## tetragonal Zr<sub>2</sub>N<sub>2</sub>O (I4/mmm), (100)-plane biaxial strain: +1%
SCAN+rVV10 results
remark: doubtful
CBM effective mass: 0.38 m_e

## trigonal Zr<sub>3</sub>CN<sub>2</sub> (P-3m1)
WC results
remark: doubtful: it includes the strain energy of another functional's geometry
configurational energy (P-6m2 ordering taken as zero): -0.506 meV/atom